Calculated properties

formula; space group; system; functional; result
ordered Sn0.75Ge0.25Se2; C2/m; neutral tin-site vacancy (site 1 of 2), supercell size: 24 atoms; PBE+D3(BJ); N(E) within ~0.4 eV of EF 0.260 states/eV per atom
Li4SO3; P3m1; -; MACE-MPA-0 (machine-learned potential); frequency of the highest optical mode at Γ in the computed cell 739.8 1/cm